Task: estimate the r2SCAN ΔSCF on r2SCAN+rVV10 geometries result for a Hf atom (bonded to 4 N, and to F of the surface) of intact adsorbed Hf(NMe2)4 on amorphous HfO2 surface at a coverage of 6.7 F atoms per nm² (coverage 0.84 × 10¹⁴ cm⁻²) (remark: its lab check passed, but had no case like this; one small patch, and a learned potential made the glass; the surface is metastable, as it has a lower form; its calibration, in a metal, may not carry over; less sure for a transition metal in a compound).
Answer: Hf 4f7/2 BE (vs. E_vac of the adsorbate-free surface, one-point calibration to experiment) 21.66 eV